Simulation summary

According to DFT-r2SCAN, neutral antisite Co on the Fe sublattice (CoFe) in Fe₂Co (space group I4/mmm, No. 139) (27-site supercell) has a mean radial shift ⟨Δr⟩ of the defect's first neighbours (negative if inward) of -0.010 Å and a max. displacement of host atoms of 0.011 Å.